Simulation summary

When AcNbO$_{4}$ [P2/c, monoclinic] is calculated with DFT (PBEsol), the formation energy is -3.18 eV/atom. When MgPt$_{3}$Al$_{4}$ [R$\bar{3}$m, rhombohedral] is calculated with r2SCAN meta-GGA, the formation energy is -0.96 eV/atom. We ran r2SCAN+rVV10 on ordered Cs$_{0.5}$Na$_{0.5}$BaHgTeSeF [Cm, monoclinic] and found that its formation energy is -1.86 eV/atom. We ran HSEsol on Sm4Cd2PdPtO12 [P-1] and found that its formation energy is -2.24 eV/atom.